C1 Mn1 Ti1 (No. 189) | DFT-r2SCAN | reflectance (450 nm): 53 % | reflectance (550 nm): 58 % | reflectance (633 nm): 55 % | reflectance (650 nm): 54 %
Ba6Ca (R-3m) | DFT-r2SCAN | magnetic moment: 0.00 μB/atom
Y2BiAs (R-3m) | r2SCAN+rVV10 | states at the Fermi level: 0.13 per eV per atom
Au3 Ba2 Mg1 Zn4 (No. 115) | DFT-r2SCAN | width of hyperbolic range: 0.00 eV | mean interband ε2 from 800 to 2500 nm: 38
Cl1 F1 I1 Pu1 (No. 160) | r2SCAN+rVV10 | theoretical least direct gap: 0.64 eV | theoretical band gap with spin-orbit coupling: 0.54 eV
C18H17ClN2O2 (No. 2) | r2SCAN+rVV10 | mean Bader basin volume (C): 9.9 Å³ | mean Bader basin volume (H): 6.1 Å³ | mean Bader basin volume (O): 16.8 Å³ | mean Bader basin volume (N): 12.8 Å³ | mean Bader basin volume (Cl): 28.6 Å³
MoRh6Ga (P4/mmm) | DFT-r2SCAN | nearest neighbours (Mo–Rh): 2.68 Å | nearest neighbours (Rh–Rh): 2.68 Å | nearest neighbours (Rh–Ga): 2.70 Å
LaPd2ZnAl (P4/nmm) | DFT-r2SCAN | absorption of a small sphere in water (400 to 700 nm): 28 μm²/μm³ | absorption of a small sphere in water (700 to 1350 nm): 5.1 μm²/μm³
Ba2 Ca1 F8 Pb1 (No. 139) | DFT-r2SCAN | hole mass (in the ab plane): 1.9 m_e
Y4FeGa6Ge6 (Im-3m) | DFT-r2SCAN | states at the Fermi level per eV per atom of its element (Y 4d): 0.34 | states at the Fermi level per eV per atom of its element (Fe 3d): 0.73 | states at the Fermi level per eV per atom of its element (Ga 4s): 0.065 | states at the Fermi level per eV per atom of its element (Ga 4p): 0.16 | states at the Fermi level per eV per atom of its element (Ge 4s): 0.053 | states at the Fermi level per eV per atom of its element (Ge 4p): 0.22
B3 Er1 Mo1 (No. 11) | DFT-r2SCAN | bulk modulus: 210 GPa
Bi2 Sn1 Te3 Y6 (No. 12) | r2SCAN+rVV10 | elastic constant (C11): 141 GPa | elastic constant (C12): 19.7 GPa | elastic constant (C13): 23.3 GPa | elastic constant (C22): 110 GPa | elastic constant (C23): 58.3 GPa | elastic constant (C33): 105 GPa